| Compound | Symmetry | System | Method | Result |
|---|---|---|---|---|
| MnP-type molybdenum monoarsenide | Pnma, No. 62 | +1.5% [010] uniaxial strain | HSEsol | calculated bandgap 0.00 eV |
| Ni1 Pt2 Ru1 Si4 | Pm, No. 6 | - | MACE-MPA-0 (machine-learned potential) | cell volume per atom 14.2 Å³ per atom |
| YNi4SnAl2 | R-3m | on the lattice of YNi4GaAl2 | r2SCAN | C$_{33}$ 142.7 GPa; C$_{44}$ 60.78 GPa; Poisson's ratio (Voigt–Reuss–Hill average) 0.338; aggregate compressional wave velocity V$_P$ 5.507 km/s; v$_t$ (polycrystal) 2.727 km/s; θ$_D$^el 375.2 K |
| Cu2 Fr1 Li1 Na2 P2 | C2/m, No. 12 | pressurized to 4 GPa | HSE06 | threshold energy for strong absorption (10 per micrometer) 1.810 eV; power reflection coefficient at 589 nm 34.52 %; 589 nm refractive index 3.572; optical extinction coefficient at a wavelength of 589 nm 0.957; 193 nm refractive index 1.419; optical extinction coefficient at a wavelength of 193 nm 1.744 |